MACE-MPA-0+D3(BJ) (machine-learned potential) predicts that Ba2LaBiO6 (No. 148) (remark: doubtful: the cell is unstable against strain in DFT) has a modulus of rigidity (Hill average) of 32.28 GPa, an E_Hill of 88.09 GPa, a C11 of 171.6 GPa, a C12 of 100.1 GPa, a C13 of 73.48 GPa and a C33 of 147.7 GPa. PBEsol predicts that Mn4FePtNi4 (No. 99) (+1.6% biaxial strain in the (001) plane, other dimensions held) has a magnetic moment per atom of 1.97 Bohr magnetons per atom. HSE06 gives PdRu5Ge3 (No. 38) (on the lattice of PdPt5Ge3) a calculated band gap Eg of 0.00 eV. PET-OMat-S (machine-learned potential) predicts that Cr2NiSn3 (No. 65) (remark: doubtful: the cell is unstable against strain in DFT) has a modulus of rigidity (Hill average) of 41.75 GPa, an E_Hill of 100.7 GPa, a polycrystalline Poisson's ratio ν (Hill average) of 0.206, a longitudinal wave velocity of the polycrystalline aggregate of 3.863 km s⁻¹, an aggregate shear-wave velocity VS of 2.350 km s⁻¹ and an elastic Debye temperature θD of 289.7 K.